DFT results

chromium interstitial in amorphous InGaZnO4, in charge state +3, EF = (E_VBM + E_CBM)/2, averaged over the most favourable site per cell | DD-PBE0 on r²SCAN geometries (remark: not checked against measurements; a learned potential made the glass) | solution energy with a gas-phase Cr atom as reference: -8.09 eV
IrAl (Pm-3m), Mo(Ir) | PBEsol on r²SCAN geometries (remark: not checked against measurements; may not be converged with the cell's size) | dissolution energy of Mo with elemental bulk Mo and Ir as reference states: 1.10 eV
TiSi (Pnma), Ta(Ti) | optB86b-vdW on r²SCAN geometries (remark: not checked against measurements) | dissolution energy of Ta with elemental bulk Ta and Ti as reference states: 0.55 eV
CoSi2 (Fm-3m), Nb(Co) | DFT (r2SCAN) (remark: not checked against measurements) | dissolution energy of Nb with elemental bulk Nb and Co as reference states: 2.64 eV